A carbon–barium defect pair (C_{O}–Ba_{Hf}) in monoclinic hafnia in P21/c (charge +1, spin 1/2, on the O site with 3 Hf at a mean 2.08 Å, about C1 symmetry, nucleus: Hf with 7 O at 2.03 to 2.24 Å and 1 C at 2.46 Å, 2.46 Å from the atom with the most spin) was studied in HSE06 (remark: this charge is never the stable one), where its N↑ − N↓ in the atom's Voronoi cell equals 0.041 electrons and its d-orbital spin population in the atom's PAW sphere equals 0.034 electrons.
Within HSE06, a sulfur–gallium defect pair (S_{As}–Ga_{As}) in zinc-blende gallium arsenide in F-43m (global-minimum configuration found for each charge state) is found to have a defect relaxation volume for q = 0 of 2.2 Å3, a biaxial strain coefficient of the defect formation energy ((001) plane, tensile positive), lowest value over all orientations, charge state 0 of -24 meV/%, a largest (most positive or least negative) strain derivative of the formation energy among defect orientations, (001) biaxial tension, q = 0 of -3 meV/%, a lowest slope of formation energy vs. tensile strain among defect orientations, uniaxial stress along [110], charge 0 of -30 meV/% and a rate of change of the formation energy with uniaxial-stress tensile strain along [110], q = 0, highest value over orientations of 18 meV/%.
Within r2SCAN, an ordered alloy with Mo on 1 of 16 Cu sites in Cu in Fm-3m (neutral Cu15Mo cell of symmetry Im-3m, in tension along [110], other stresses relaxed) (remark: run without spin, though a magnetic state lies lower at the highest stress) is found to have a stored elastic energy at 8.1% elongation of 19.5 meV per atom, a stored elastic energy at 8.8% elongation of 21.3 meV per atom and a stored elastic energy at 10% elongation of 24.6 meV per atom.
Within optB88-vdW//rev-vdW-DF2, the reaction CH3CH2I* → CH3CHI* + H* on Ru(0001) precovered with 2.0 CH2CHCHCH2 per nm² (1.02 nm² cell) (remark: the same calculation in rev-vdW-DF2 missed its lab check on clean surfaces' barriers; only an estimate, as no saddle converged; the clean surface's value is doubtful; further bonds break past the saddle; the top lies below the separated reactants or products) is found to have a transition-state destabilization relative to the clean surface, both energies referenced to the gas (positive = less stable) of 0.53 eV.
polar orthorhombic (Pca21) Hf0.5Zr0.5O2 with Sc on 3.12% of the cation sites and H on 1.56% of the anion sites (at zero stress, single quasirandom Zr16Hf15ScO63H supercell without domain walls, tensor axes: 1 long axis, 3 along P (P = 0 in fluorite)) was studied in LDA (remark: not checked against measurements), where its piezoelectric modulus e33 equals -1.54 C m⁻², its piezoelectric modulus e31 equals -1.16 C m⁻², its piezoelectric modulus e32 equals -1.49 C m⁻², its piezoelectric modulus e15 equals -0.17 C m⁻² and its piezoelectric modulus e24 equals 0.71 C m⁻².
Within PBEsol, AlN in the flat-layer P6_3/mmc-type hexagonal structure (planarity imposed), with Zn on 8.33% and Ti on 8.33% of cation sites (in-plane lattice fixed to that of wurtzite (0001) at -1% biaxial strain, one Al40Zn4Ti4N48 special quasirandom structure) (remark: not checked against measurements) is found to have an energy above the wurtzite film of 391.2 meV per formula unit.
Se-doped InAlP2 (P4̅m2), 1.56% Se_P, 3.4×10²⁰ cm⁻³ (neutral dopants arranged periodically in an ordered alloy, fixed undoped r2SCAN cell, without spin-orbit interaction) was studied in r2SCAN (remark: not checked against measurements), where its conduction band edge shift ΔEc on doping (lowest split level) equals -0.088 eV, its spectral weight of the lowest CBM-derived level equals 44 %, its energy of the second-lowest split conduction-band-edge level in the doped crystal relative to the undoped edge equals 0.008 eV and its unfolding weight of the second CBM sublevel in order of increasing energy equals 50 %.
Within HSE06 ΔSCF on r2SCAN+rVV10 geometries, a Ru atom (bonded to 4 O) of intact adsorbed RuO4 on H/Si(110) (1 ML, one H on each top Si) (at a coverage of 0.80/nm²) (remark: its lab check passed, but had no case like this; its calibration, in a metal, may not carry over; at best metastable, as a reacted form is lower; a bond of the surface opens; less sure, as electrons probably drifted into a level that the hole pulls down; functionals disagree widely; less sure for a transition metal in a compound) is found to have a binding energy Eb of the ruthenium 3d5/2 level with respect to the vacuum level of the surface without adsorbates (calibrated to one measured line) of 289.41 eV.
An O atom (bonded to 3 Ga; 3.60 Å from the defect) at interstitial H (charge -1; as a hydroxyl; nearest metals Ga at 2.3 Å, Ga at 2.5 Å, Ga at 2.7 Å, Ga at 2.8 Å and Ga at 3.0 Å) in Ga2O3 with an amorphous structure was studied in LAK on r2SCAN geometries (remark: such values missed their lab check; a learned potential made the glass; metals trap two of the electrons; includes a lasting rearrangement of the glass), where its ¹⁷O C_Q equals 4.87 MHz.
[WO2(C2H3O2)(OH)(H2O)2](aq) + C2H4O2(aq) = [WO2(C2H4O2)2(OH)2](aq) + H2O (ligand, in any protonation state: acetate) was studied in r2SCAN-D4/SMD//B3LYP-D4 with no outer waters (remark: not checked against measurements, and ωB97M-V/SMD's mean absolute error on binding constants is 9.3 log units), where its log K at 25 °C equals -1.0.
Within r2SCAN ΔSCF on HSE06 geometries, an O atom (bonded to 3 Hf at 2.05 to 2.12 Å; 5.5 Å into the amorphous HfO2 from the interface) in a stack of amorphous HfO2 on amorphous InGa3Zn2O8 (remark: atoms' shifts narrowly missed their lab check; one small model of the interface) is found to have an O 1s chemical shift from the average binding energy in the bulk-like region of the amorphous HfO2 of -0.10 eV.
Cd-doped wurtzite ZnS with Cd on 50% of cation sites (zero stress, single Zn24Cd24S48 SQS, lowest-energy unconstrained switching path found, 48 f.u. reversed) was studied in r2SCAN+rVV10 (remark: not checked against measurements), where its ferroelectric switching barrier equals 78.3 meV per formula unit.